Computed values

1. CHNH2* → CHNH* + H* on Ir(111): optB88-vdW//rev-vdW-DF2 (remark: the same calculation in rev-vdW-DF2 missed its lab check) activation barrier from the adsorbed reactant 1.18 eV
2. MnP-type NiSi(010) / about 10 Å of melt-quenched TiN / MnP-type NiSi(010) junction, the lowest in energy of 3 small samples, listed from the bottom up, close-packed rows parallel: r2SCAN + Landauer transport (remark: this method missed its lab check on sharp joins of pure metals; a learned potential made the glass) specific resistance 6.14 fΩ m², mean electron reflection probability 77.7 %, Landauer conductance per area 0.1266 ×10¹⁵ S/m²
3. gas-phase reaction ZrH4 + H2S → ZrH3(SH) + H2: PBE0-D3(BJ) (remark: not checked against measurements; the reactants first form a complex; the barrier from the reactants' complex may be much higher) activation enthalpy at 298 K (one step, from separated reactants) -37.9 kJ/mol, activation entropy at 298 K and 1 bar (one step, from separated reactants) -112 J/(mol K)
4. Mg on the Cu site at the (101)[010] symmetric tilt grain boundary in θ-CuAl2, one solute atom per 0.92 nm²: GGA-PBEsol (remark: not checked against measurements; a lower structure of the clean boundary exists) segregation energy from a substitutional site in bulk CuAl2 (negative if bound) (most stable site) -0.23 eV
5. adlayer of IrCp on Al/Ir-terminated IrAl(110), 1.79 nm² cell: rev-vdW-DF2 work function (0.6 per nm²) 4.62 eV, mean Bader charge per adsorbate (0.6 per nm²) -0.75 e, work function (1.1 per nm²) 4.03 eV, mean Bader charge per adsorbate (1.1 per nm²) -0.14 e, work function (1.7 per nm²) 3.78 eV, mean Bader charge per adsorbate (1.7 per nm²) -0.19 e
6. amorphous SiO2 surface with an OH density of 4.1 nm⁻², RuO4 adsorbed on a full inhibitor layer of butylphosphonic acid (bound by BuPO3H2 + OH* → PC4H10O3* + H2O; 3.4 per nm²), less one molecule per cell,, 1.45 nm² cell: rev-vdW-DF2//r2SCAN+rVV10 (remark: not checked against measurements; one patch of a glass that a learned potential made; the slab has a lower form) molecular adsorption energy (negative if bound) -0.45 eV
7. amorphous 2:1:2 indium-gallium-zinc oxide, O atom (bonded to 3 In and 1 Ga; 2.69 Å from the defect) at an O vacancy (charge +2; the missing O was bonded to 2 In, 1 Ga and 1 Zn; nearest metals Ga at 2.1 Å, Zn at 2.4 Å, In at 2.4 Å, In at 2.6 Å and Ga at 3.2 Å): HSE06 on r2SCAN geometries (remark: such values missed their lab check; a learned potential made the glass) quadrupole coupling C_Q of ¹⁷O 1.86 MHz
8. NiSi2P3 (Imm2), r2SCAN structure, axes a < c < b: HSE06 hybrid DFT product ρλ of resistivity and mean free path (constant mean free path, along a) 18.7 ×10⁻¹⁶ Ω m², product ρλ of resistivity and mean free path (constant mean free path, along b) 122 ×10⁻¹⁶ Ω m², product ρλ of resistivity and mean free path (constant mean free path, along c) 122 ×10⁻¹⁶ Ω m², product ρλ of resistivity and mean free path (constant mean free path, from the conductivity's mean over directions) 43.0 ×10⁻¹⁶ Ω m²
9. the reaction CH2CC* → CHCC* + H* on Al-terminated Al3Ta(110): r2SCAN+rVV10//rev-vdW-DF2 (remark: the same calculation in rev-vdW-DF2 missed its lab check) activation barrier from the adsorbed reactant 1.23 eV
10. Cl-terminated Si(100)-(2×1) (one Cl per dimer atom), surface Si atom (bonded to 4 Si and Cl; 2.9 Å below the adsorbate-free surface's top heavy atom) beside intact adsorbed imidazole, coverage 0.85 per nm²: PBEsol ΔSCF on r2SCAN+rVV10 geometries (remark: a bond of the surface opens) core-level Si 2p3/2 binding energy (from the vacuum level of the adsorbate-free surface, calibrated to one measured line) 105.30 eV, core-level Si 2p3/2 binding-energy shift (relative to the substrate's own line) 0.29 eV
11. AlRu (Pm-3m), substitutional Mn impurity at the Al site (MnAl): r2SCAN meta-GGA relaxation volume (216-site supercell) -0.4 Å³, distance from the defect atom to the nearest Ru atom 2.57 Å, Bader charge of the Mn defect atom 0.73 e, local magnetic moment of the Mn defect atom along the cell's 2.96 μB
12. SiGe (F-43m) with 6.25% of the Ge atoms replaced by In (1.5×10²¹ cm⁻³), ordered alloy, periodic array of neutral dopants, at the undoped r2SCAN lattice, no spin-orbit coupling: r2SCAN meta-GGA (remark: not checked against measurements) number of free holes per dopant 1